Simulation summary

BaV4O9 in P2/c
functional: derived from Berry phases for the Born charges (r²SCAN+U)
largest principal value of Z*(V): 5.76 e